DFT results

| crystal | symmetry | case | theory | remark | result | observed |
|---|---|---|---|---|---|---|
| CuSbPCl | P3m1 | atomically thin sheet, 1 monolayer | SevenNet-0+D3(BJ) (machine-learned potential) | - | cleavage energy E_cl 0.59 J m-2 | - |
| MgCd2ZnS4 | P3m1 | (11-20) surface, 4.0 Å film | PET-OMAD-S (machine-learned potential) | - | surface energy 0.37 J m-2 | - |
| ordered Mg0.5Zn0.5O | C2/m | (010)-oriented surface, 6.0 Å thick film | vdW-DF-cx | doubtful: it includes the strain energy of another functional's geometry | surface energy 2.28 J m-2 | - |
| SnMoS2Se2 | Pm | sheet, 2 layers | r2SCAN+rVV10 | - | cleavage energy E_cl 0.37 J m-2 | - |
| alpha-BeBr2 | - | neutral Br vacancy (VBr), Br-rich limit, 30-atom supercell | r2SCAN+D3(BJ) | - | defect formation energy 4.02 eV | - |
| Bi2Te3 | R-3m | sheet, 1 layer | PBEsol+D3(BJ) | - | calculated direct gap E_g,dir 1.288 eV | bulk Bi2Te3 (R-3m): smallest direct gap = 0.18 eV |
| EuCa | P-6m2 | (11-20)-oriented surface, 9.7 Å thick film | MACE-MPA-0 (machine-learned potential) | - | surface energy 0.43 J m-2 | - |
| ordered In0.8Al0.2P0.6As0.4 | R3m | - | PBE | doubtful: the gap is so narrow that the bands may be inverted | hole conductivity effective mass (directional harmonic mean) 0.085 m_e | - |